We ran r2SCAN meta-GGA on orthorhombic TaRhSi (Pnma, orthorhombic) and found that its root-mean-square Fermi velocity is 3.06 10⁵ m/s, its plasma frequency along a is 1.60 eV, its plasma frequency along b is 1.95 eV and its plasma frequency along c is 1.60 eV.

When an orthorhombic Lu3Ge4(114) slab (Cmcm, orthorhombic) is calculated with r2SCAN meta-GGA, the surface energy is 1.09 J/m².

We ran r²SCAN+D4 on rhombohedral SbAsTe3 (R3m, rhombohedral) and found that its energy of formation is -0.05 eV per atom.

We ran r2SCAN meta-GGA on Ba3Pd2Sn2 (Pbcm) and found that its volume is 31.1 Å³ per atom.

When monoclinic La2Co2Ge2C (C2/m, monoclinic) (double counting: fixed, kelvin: 600) is calculated with r²SCAN+DMFT at 600 K with a fixed double counting, the magnetic ions' share of the states at the poorer edge of the gap by DMFT, taken as 0 if there is no gap or a wide band sets it is 0.00 %.

When a neutral vacant O site in perovskite SrIrO3 (Pnma, orthorhombic) (O-rich conditions) is calculated with DFT (PBEsol), the defect formation energy is 3.32 eV.

We ran r2SCAN meta-GGA on rhombohedral In6MoO12 (R-3, rhombohedral) and found that its electronic permittivity is 5.19, its lowest optical vibration at Γ is 68 cm⁻¹ and its highest vibration at Γ, with the longitudinal shift is 783 cm⁻¹.

When Sr2Cd2Bi3 (C2/m) is calculated with r²SCAN+rVV10, the energy of formation is -0.66 eV per atom.